{"formula": "Cu6Sb3As", "sg": "R-3m, no. 166", "xc": "PBEsol", "heat of formation [eV atom⁻¹]": 0.25}
{"formula": "MoGeO4", "sg": "I-4m2", "case": "at 6 GPa", "xc": "AM05", "V/N [Å³/atom]": 11.5}
{"formula": "BiF5", "sg": "P63/mmc, no. 194", "xc": "HSE06@PBE", "calculated E_g^dir [eV]": 4.390}
{"formula": "low quartz (SiO2)", "case": "+1% (0001) biaxial strain, out-of-plane dimension fixed", "xc": "r2SCAN", "calculated bandgap [eV]": 6.42, "experimental value": "unstrained SiO2 (hexagonal, P3121): band gap = 8.9 eV (direct)"}
{"formula": "Li2TaNbS6", "sg": "R3, no. 146", "xc": "PBEsol", "hole effective mass (harmonic mean over directions) [mₑ]": 0.706}
{"formula": "NbW2S3Se3", "case": "ultrathin sheet", "xc": "PET-OMat-S (machine-learned potential)", "heat of formation [eV atom⁻¹]": -0.79}
{"formula": "Ga4TeSe2S", "sg": "P3m1", "case": "-3% biaxial strain in the (0001) plane", "xc": "PBE+D2", "calculated E_g^dir [eV]": 0.523}
{"formula": "BaAl2B2O7", "sg": "R32, no. 155", "case": "+3% equibiaxial strain in (0001)", "xc": "r2SCAN", "strain energy per atom [meV/atom]": 14.33, "average of the two in-plane principal stresses (tension taken as positive) [GPa]": 5.537}
{"formula": "In6PAs4Sb", "sg": "R3, no. 146", "xc": "MACE-MPA-0 (machine-learned potential)", "remark": "without LO-TO splitting", "ω_max(Γ) [1/cm]": 291}
{"formula": "W2MoO9", "sg": "Cmmm, no. 65", "case": "pressurized to 5 GPa", "xc": "optB88-vdW", "calculated E_g^dir [eV]": 1.094}
{"formula": "WTi3O8", "sg": "C2/m, no. 12", "xc": "PBEsol", "remark": "doubtful: the run may have ended in a false, metastable or unconverged electronic or spin state", "magnetic moment [μB per atom]": 0.06}
{"formula": "TaW", "sg": "Cmmm, no. 65", "case": "-3.6% equibiaxial strain in (100)", "xc": "PBE", "V/N [Å³/atom]": 16.4}